1. Y6RuGa [No. 11]: DFT (r2SCAN) root-mean-square Fermi velocity 1.74 10⁵ m/s